We ran PBEsol on the band of the O-H stretch of hydrogen-bonded OH bonded to two Zn (one mode per cell) at the reacting site after the step O-SiH3* + H2O → O-SiH2(OH)* + H2 (earlier: SiH3(NiPr2) binds at O-H and loses NiPr2 as HNiPr2) on amorphous InGaZnO₄ with a surface OH density of 6.9 nm⁻² (computational cell 1.2 nm² in area) (remark: not checked against measurements; one small patch, and a learned potential made the glass; the product may have lower forms; rough, from few k-points) and found that its IR intensity per cell summed over both in-plane directions is 630 km/mol.
We ran rev-vdW-DF2 on atomic I adsorbed on Si-terminated C54-TiSi2(111) precovered with 6.6 I per nm² (slab area 1.36 × 10⁻¹⁴ cm² per cell) (remark: this method missed its lab check on clean surfaces; the surface itself rearranges) and found that its binding energy to the surface (negative if bound) is -1.60 eV and its change in adsorption energy relative to the clean surface (positive = weaker binding) is 0.86 eV.
When randomly distributed substitutional Ni on Si sites in Ni₂Si (space group Pnma) (12.0 per 100 lattice sites, i.e. 36% of the Si sublattice, ferromagnetic initialization) is calculated with PBEsol (remark: a cell changed shape, which a film might not allow), the closest Si···Si contact is 2.72 angstrom, the closest Si···Ni contact is 2.26 angstrom and the closest Ni···Ni contact is 2.34 angstrom.
We ran r2SCAN on an O atom (bonded to 3 In and 1 Ga; 2.57 Å from the defect) at interstitial H (charge -1; as H on metal; nearest metals Ga at 1.6 Å, In at 2.8 Å, In at 3.1 Å, In at 3.3 Å and Ga at 3.3 Å) in amorphous In-Ga-Zn oxide (In:Ga:Zn = 4:1:1) (remark: such values missed their lab check; a learned potential made the glass; usually not the lowest form at this charge) and found that its ¹⁷O quadrupole coupling constant (C_Q) is -2.43 MHz and its electric field gradient asymmetry parameter is 0.31.
We ran r2SCAN on r2SCAN+rVV10 geometries on a free-standing (100) slab of polar orthorhombic (Pca21) Hf₀.₅Zr₀.₅O₂ with 6 cation layers (polar axis c, Hf and Zr in alternate planes, 1×2 cell, bare, doped with 1 Y for Hf and 1 interstitial H per 51 Å² cell, dopants in the outermost cation layer at the face with the lower vacuum level before doping) (remark: the same calculation in r2SCAN+rVV10 missed its lab check; the doped film is only metastable; the doped film is only metastable with the dopants in the middle) and found that its segregation energy of Y dopants from mid-film sites (negative if energetically favourable) is -1.628 eV per Y.
When the gas-phase ligand exchange AlF3 + BBr3 → AlBrF2 + BBr2F is calculated with PBE0-D3(BJ)//ωB97X-D3(BJ) (remark: not checked against measurements), the 298 K reaction enthalpy is -44.9 kJ mol⁻¹.
We ran rev-vdW-DF2 on the transition state for diffusion of F into the Ni/Si-terminated NiSi(111) surface (axes b < a < c, 1.3 F atoms/nm², between its most stable site on the surface and that up to 2.15 Å deep) (remark: a whole plane shifted sideways, so it may depend on the slab's size; the saddle leads to a state with a displaced host atom) and found that its maximum atomic displacement d_max in the host is 1.66 angstrom and its elastic energy of the host crystal is 1.82 eV.
When the aqueous cleavage of the Ge-Ge bond of Ge(GeH₃)₂(OH)-GeH₃ (a cluster model of germanium) by F⁻ with NH₄⁺ (extra explicit H2O: 3, etchant: 1 mol/L, preassociated, mechanism: associative, path: alternative to lowest found) is calculated with PBE0-D3(BJ)/SMD//B3LYP-D4 (remark: this method missed its lab check; rough, as a constrained structure stands in for a saddle; ωB97M-V's barriers for Ge and SiGe are far above those from measured etch rates), the free energy of activation ΔG_act (25 °C, max. rise from reactants or any prior minimum) is 127.1 kJ mol⁻¹.
We ran r2SCAN+rVV10 on one CO molecule in amorphous GeS2 (at one cell's bottleneck, in a ring of 8 Ge and 8 S atoms, centred 2.48 Å from the nearest atom of the undisturbed glass, closest contact O to S 2.95 Å, at the transition state) (remark: a learned potential made the glass) and found that its total Bader charge of the molecule is -0.05 e, its molecular bond length is 1.138 angstrom, its maximum atomic displacement of the glass is 0.66 angstrom and its deformation energy of the glass is 0.38 eV.
We ran r2SCAN on Ni migration by the vacancy mechanism in PtAl2 (space group Fm-3m) (on Al's site, paired with a vacancy of Al) (remark: this method missed its lab check) and found that its Q at fixed vacancy concentration is 0.94 eV.
When O bound to the Nb vacancy in NbB₂ (space group P6/mmm) is calculated with r2SCAN (remark: not checked against measurements; the real crystal is probably full of vacancies, unlike this ideal one), the log10 of the vacancy-to-host-atom ratio at which half of the oxygen is trapped at 100 °C is -17.8, the log10 of the vacancy-to-host-atom ratio at which half of the oxygen is trapped at 400 °C is -10.2 and the log10 of the vacancy-to-host-atom ratio at which half of the oxygen is trapped at 800 °C is -6.7.
When the fragmentation of surface-bound AlH(CH₃)₂ into AlH(CH₃) and CH₃ adsorbates on Al-terminated Al₃Ti(110) after preadsorption of 8.6 × 10¹⁴ Br atoms/cm² (slab area 1.4 × 10⁻¹⁴ cm² per cell) is calculated with optB88-vdW//rev-vdW-DF2 (remark: the same calculation in rev-vdW-DF2 missed its lab check on clean surfaces' barriers; the layer has a lower arrangement that the search missed; the barrier may be far too high, as the path may not begin at the reactant's lowest pose; the surface itself rearranges; counts from the reactant's rearranged layer; may include a further rebuilding of the surface; only an estimate, as no saddle converged), the E_TS relative to the gas-phase reactant is 0.44 eV.
We ran r2SCAN on r2SCAN+rVV10 geometries on the reaction Si-O + HCl → Si-Cl + H-O of one molecule with one Si-O bond in borophosphosilicate glass with a 3:2:14 molar ratio of boron to phosphorus to silicon (model composition Si₂₈B₆P₄O₇₅) (for one representative 1.61 Å Si–O bond, attacked Si coordinated by 4 O, leaving O by 2 Si, Si–O–Si angle 147°) (remark: the same calculation in r2SCAN+rVV10 missed its lab check on reaction energies; the glass is a bond-switching model) and found that its overall reaction energy from the free gas molecule and guest-free glass to the product (negative if downhill) is 1.49 eV.
We ran transition-state theory on r2SCAN+rVV10 on the reaction N2H4(g) + C2H5* → N2H3* + C2H6(g) (exchange with a surface group; the molecule's H atom bonds to the surface group's C atom, and the rest of the molecule stays on the surface) at a surface Ga atom on otherwise H-covered GaN(0001) (H on three top atoms in four, a neighbouring Ga bears H, 1.05 nm² cell) (remark: not checked against measurements; the barrier may be largely the molecule's release from another site) and found that its log10(rate/s⁻¹) per free site from the gas at 1 Torr, 700 °C is 3.8, its log10(rate/s⁻¹) per free site from the gas at 1 Torr, 900 °C is 3.5, its log10(rate/s⁻¹) per free site from the gas at 1 Torr, 1100 °C is 3.3, its log10 of the rate coefficient in s⁻¹ for crossing the barrier out of the adsorbed state at 700 °C is 5.6, its log10 of the rate coefficient in s⁻¹ for crossing the barrier out of the adsorbed state at 900 °C is 6.9 and its log10 of the rate coefficient in s⁻¹ for crossing the barrier out of the adsorbed state at 1100 °C is 7.8.
When a Nᵢ center in Ti₅Si₃ (space group P6₃/mcm) (in 1 bar NH₃ + 1 bar H₂, provided no compound precipitates) is calculated with RPBE on rescaled r2SCAN geometries (remark: not checked against measurements; beyond the dilute limit, so only a formal value), the log10 of the nitrogen solubility (atoms per host atom) at 100 °C is 35.9, the log10 of the nitrogen solubility (atoms per host atom) at 400 °C is 20.1 and the log10 of the nitrogen solubility (atoms per host atom) at 800 °C is 13.0.
We ran rev-vdW-DF2 on an ordered monolayer of the thiol C12H10S (R-SH → RS* + ½ H2, R = biphenyl-4-yl) on Co(0001) (clean surface) (areal density 4.76 nm⁻², 2-molecule supercell) (remark: this kind of calculation missed its lab check) and found that its monolayer thickness (top atom of the uncoated surface to top atom of the molecules, excluding H) is 10.4 angstrom.
We ran harmonic transition-state theory on optB88-vdW//rev-vdW-DF2 on the reaction SiH₂I₂* → SiHI₂* + H* on Si-terminated CoSi₂(111) precovered with 3.4 acac per nm² (1.49 nm² cell, acac: acetylacetonate) (remark: the same calculation in rev-vdW-DF2 missed its lab check on clean surfaces' barriers; the layer has a lower arrangement that the search missed; the surface itself rearranges; counts from the reactant's rearranged layer; the top may be too high, as its layer is in a higher form than the reactant's) and found that its log10 of the reactive sticking probability at 300 °C, assuming no blocking by the layer is -7.5.
When SiH₃Cl* → SiH₂Cl* + H* on the Si-terminated TaSi₂(10-12) surface with 3.9 N(CH₃)₂/nm² preadsorbed (slab area 1.53 × 10⁻¹⁴ cm² per cell) is calculated with RPBE//rev-vdW-DF2 (remark: a pose with a barely broken bond is lower; an adsorbed state may be short-lived; the saddle has no imaginary mode on a rigid slab; the layer rearranges into a higher form than its reference, and a lower one may exist; the reactant is unbound in this method, so this means little), the forward activation barrier from the adsorbed reactant is 0.62 eV.
When an O atom (bonded to 2 In, 1 Ga and 1 Zn; 3.79 Å from the defect) at an O vacancy (charge 0; the missing O was bonded to 1 In, 1 Ga and 1 Zn; nearest metals Ga at 1.7 Å, Zn at 1.8 Å, Zn at 2.6 Å, In at 2.9 Å and Ga at 3.7 Å) in amorphous oxide with a metal composition of In:Ga:Zn = 2:1:2 is calculated with r2SCAN (remark: not checked against measurements; a learned potential made the glass; with the core hole its sign may differ), the initial-state chemical shift of the O 1s binding energy from its mean in the defect-free film is 0.25 eV and the defect-induced initial-state shift in the O 1s binding energy of the same atom is -0.17 eV.
When P-doped 2H-MoSe₂ (P63/mmc) with 1% of Se sites substituted (3.2×10²⁰ cm⁻³) (bulk layered host at its undoped r2SCAN+rVV10 lattice constants, regularly spaced neutral dopants, without spin-orbit effects) is calculated with LAK on r2SCAN+rVV10 geometries (remark: not checked against measurements), the number of free holes per dopant atom is 1.
When a single W adatom on the Au(111) surface is calculated with RPBE (remark: the same calculation in r2SCAN+rVV10 missed its lab check on barriers; the adatom is metastable, as it's lower once it enters or rearranges the surface), the energy barrier for the exchange mechanism with a surface atom is 0.062 eV.
When layered hexagonal phase of ZnO with hafnium on 4.17% of the cation sites and a compensating cation-vacancy concentration of 4.17% of those sites, constrained to stay flat (unstressed, disorder represented by a single Zn₄₄Hf₂O₄₈ quasirandom cell) is calculated with PBEsol (remark: not checked against measurements), the a-axis length is 3.423 angstrom and the unit-cell edge c is 4.486 angstrom.
We ran r2SCAN on P on Si's site with added H near the interface of HfO2/SiO2 on Si(001) (2.1 Å deep in Si, interface 1, top SiO₂/Si(001) interface) (remark: one site in one model; one charge is only metastable; includes a wider rearrangement of the stack; the same calculation in HSE06 missed its lab check) and found that its E_t − E_v (+2/+1), Si is 1.03 eV, its E_t − E_v (+2/0), Si is -0.36 eV and its E_t − E_v (+1/0), Si is -1.76 eV.
We ran r2SCAN ΔSCF on a Ti atom (bonded to 2 C at 2.02 Å, 1 O at 2.05 Å and 2 Al at 2.83 to 2.91 Å; bonded to the added O; 2.2 Å into the electrode from the electrode's other outer plane) at interstitial O (4.1 Å into the electrode from the electrode's outer plane) in a stack of monoclinic HfO₂(001) sandwiched between Ti₃AlC(001) electrodes (remark: atoms' shifts narrowly missed their lab check; one small model of the interface; the stack's own moments are left out) and found that its Ti 2p binding energy shift with respect to the same atom without the defect is 0.29 eV.